Simulation summary

Calculations on Lu4Hf3O12 (space group P-1) with r2SCAN yield a static dielectric constant of 17.9.